First-principles data

formula & symmetry & case & theory & remark & result \\
\hline
Ni$_{4}$Ta$_{3}$ & #139 & - & DFT-r2SCAN & - & atomic volume 14 Å³ per atom \\
GaHgTeSeI & #8 & - & r²SCAN+rVV10 & - & bulk elastic modulus 24 GPa \\
GaRuMn$_{3}$Sb$_{5}$ & #186 & - & r²SCAN+rVV10 & - & maximum on-site magnetic moment 4.28 μ_B; J$_{s}$ 0.00 T; abs(P(E$_{F}$)) 0.00 %; FM stabilisation energy against the most favourable competing order -15 meV per magnetic atom \\
Zn$_{2}$Ca$_{3}$S$_{5}$ & #62 & - & DFT-r2SCAN & - & formation enthalpy -1.8 eV/atom \\
Al$_{4}$BeRh$_{5}$ & #123 & - & DFT-r2SCAN & - & formation enthalpy -1.1 eV/atom \\
Mn$_{3}$NiLa$_{4}$O$_{12}$ & #2 & - & r²SCAN+U fit to orders & - & magnon bandwidth W from a fit to the energies of magnetic configurations 307 meV; θ$_{CW}$ (fit to energies of magnetic configurations) 1008 K; Curie temperature T$_{C}$ in the mean-field approximation (energy-mapping method) 1043 K; spin-wave stiffness D from energy mapping 310 meV Å² \\
Pd$_{3}$Nd$_{2}$Sb$_{4}$ & #54 & - & r²SCAN+rVV10 & - & atomic volume 23 Å³ per atom \\
Be7BO7N & P3m1 & - & DFT-r2SCAN & - & ρ 3.09 g/cm^3; E$_{hull}$ (compound itself excluded from the hull) 48 meV/atom; cohesive energy E$_{c}$ 6.32 eV/atom \\
GaZn$_{2}$MgN$_{3}$ & #8 & - & DFT-r2SCAN & - & ρ 5.39 g/cm^3; E$_{hull}$ (compound itself excluded from the hull) 25 meV/atom; cohesive energy E$_{c}$ 3.54 eV/atom \\
Y$_{2}$SrF$_{8}$ & #12 & - & r²SCAN+rVV10 & - & atomic volume 13 Å³ per atom \\
PtSnO$_{6}$C & #186 & - & r²SCAN+rVV10 & - & atomic volume 13 Å³ per atom \\
LaScSnO5 & Pnma & - & r²SCAN+rVV10 & - & net magnetic moment μ 0.0 Bohr magnetons per atom \\
TiBaP$_{2}$ & #62 & - & DFT-r2SCAN & - & formation enthalpy -1.2 eV/atom \\
SnPtIrSiSb & #129 & - & r²SCAN+rVV10 & - & formation enthalpy -0.4 eV/atom \\
Ta$_{2}$CoO$_{7}$ & #2 & - & r²SCAN+U+rVV10 & - & formation enthalpy -2.4 eV/atom \\
ScAuGeO$_{5}$ & #2 & - & DFT-r2SCAN & - & ρ 6.24 g/cm^3; E$_{hull}$ (compound itself excluded from the hull) 43 meV/atom; cohesive energy E$_{c}$ 5.10 eV/atom \\
Mn$_{2}$MgTe$_{3}$ & #119 & - & r²SCAN+rVV10 & - & shear modulus μ 12 GPa; Young's modulus 33 GPa \\
In$_{2}$PdSiSe$_{6}$ & #144 & - & DFT-r2SCAN & - & atomic volume 27 Å³ per atom \\
VCaN$_{2}$ & #166 & - & DFT-PBEsol & - & formation enthalpy -1.1 eV/atom \\
CuNi$_{4}$Co$_{3}$ & #123 & - & DFT-r2SCAN & the magnetic order is undecided & maximum on-site magnetic moment 2.00 μ_B; J$_{s}$ 1.11 T; abs(P(E$_{F}$)) 61 %; FM stabilisation energy against the most favourable competing order 4 meV per magnetic atom \\
RuMg$_{6}$O$_{8}$ & #225 & - & DFT-r2SCAN & - & theoretical VBM–CBM gap 0.4 eV \\
VK$_{3}$O$_{4}$ & #121 & - & DFT-r2SCAN & - & formation enthalpy -2.3 eV/atom \\
Sc$_{2}$Sr$_{3}$O$_{6}$ & #64 & (101) facet & DFT-r2SCAN & - & surface formation energy 0.9 J/m² \\
V$_{2}$HfO$_{5}$ & #63 & - & r²SCAN+U & - & net magnetic moment μ 0.0 Bohr magnetons per atom \\